Within DFT-r2SCAN, a (11-20) surface slab of AlGa4N2P3 (~7 Å thick, indexed on the ordered crystal's axes) is found to have an electron affinity (EA) of 4.16 eV. Within HSEsol, S substituting for O in a sheet of NiO2 (1 in 24) (remark: doubtful) is found to have an electron affinity (EA) of 6.36 eV. a (010)-oriented ordered Ga0.5Al0.5P0.5Sb0.5 surface (space group Cm, monoclinic) (10.2-Å-thick slab) was studied in DFT-HSE06, where its electron affinity (EA) equals 3.77 eV. Within DFT-HSE06, a (11-20)-oriented TbCsS2 surface (space group R-3m, rhombohedral) (4.1-Å-thick slab) is found to have an electron affinity (EA) of 1.81 eV. A sheet of SnGeSe4 (space group C2/c) (1 layer) was studied in DFT (LDA), where its electron affinity (EA) equals 5.73 eV. Within rVV10, a 2D form of Bi2OS2 (space group C2/m, monoclinic) (thickness 1 layer) is found to have an electron affinity (EA) of 3.64 eV. a (11-20)-oriented ordered Ga0.75Al0.25As surface (space group P3m1, trigonal) (6.0-Å-thick slab) was studied in PBE0@PBE, where its electron affinity (EA) equals 3.91 eV. Within HISS, a (001)-oriented CaSe2O5 surface (space group C2/c, monoclinic) (5.4-Å-thick slab) is found to have an electron affinity (EA) of 1.88 eV. Within HISS, the (100) surface of BaCoTe2O8 (space group C2/m) (4.2 Å film) (remark: doubtful) is found to have an electron affinity (EA) of 4.76 eV. Within DFT-HSE06, a (100)-oriented LaSeCl surface (space group Pnma, orthorhombic) (15.0-Å-thick slab) is found to have an electron affinity (EA) of 4.31 eV. Within MS0, a (11-20)-oriented NbRbCl6 surface (space group R-3, rhombohedral) (14.1-Å-thick slab) is found to have an electron affinity (EA) of 5.23 eV. Within SCAN+rVV10, a 2D form of SiSe2 (space group P-4m2, tetragonal) (3 layers thick) is found to have an electron affinity (EA) of 3.73 eV. Within DFT-HSE06, a (100)-oriented Ag2MgSiS4 surface (space group I-42m, tetragonal) (13.7-Å-thick slab) is found to have an electron affinity (EA) of 4.71 eV. a (010)-oriented CdPb5Se6 surface (space group C2/m, monoclinic) (19.1-Å-thick slab) was studied in DFT (LDA), where its electron affinity (EA) equals 4.14 eV. Within DFT (LDA), a 2D form of ordered In0.5Ga0.5Se (space group Imm2, orthorhombic) (thickness 1 layer) is found to have an electron affinity (EA) of 4.32 eV. Within PBEsol+D3, a (110)-oriented cubic AlNaCs2F6 surface (9.1-Å-thick slab) is found to have an electron affinity (EA) of 1.31 eV. Within HSEsol+SOC, a 2D form of ZrHf2S3Se3 (space group P31m, trigonal) (thickness 1 layer) (remark: doubtful) is found to have an electron affinity (EA) of 4.97 eV. a (11-20)-oriented hexagonal perovskite CoRbCl3 surface (6.9-Å-thick slab) was studied in HISS (remark: doubtful: this k-mesh is coarse for a metal), where its electron affinity (EA) equals 2.62 eV. a (11-20)-oriented ordered In0.2Al0.8P0.8As0.2 surface (space group R3m, rhombohedral) (7.9-Å-thick slab) was studied in HISS, where its electron affinity (EA) equals 4.01 eV. a (11-20)-oriented PbS surface (space group P63/mmc, hexagonal) (8.1-Å-thick slab) was studied in DFT (LDA), where its electron affinity (EA) equals 3.90 eV. In experiments on PbS (Fm-3m), the electron affinity is 4.6 eV (300 K). Within DFT-r2SCAN, a (001)-oriented MoK2O2S2 surface (space group C2/c, monoclinic) (4.1-Å-thick slab) is found to have an electron affinity (EA) of 3.03 eV. Within DFT (LDA), a 2D form of SnZrS3Se (space group Cm, monoclinic) (2 layers thick) (remark: doubtful: the smearing may have much effect on the result) is found to have an electron affinity (EA) of 6.40 eV. Within GAM, the (11-20) surface of RaPbTeO6 (space group P312) (8.3 Å film) is found to have an electron affinity (EA) of 5.15 eV. a (11-20)-oriented AuKCl2 surface (space group P63/mmc, hexagonal) (5.0-Å-thick slab) was studied in DFT-HSE06, where its electron affinity (EA) equals 2.01 eV.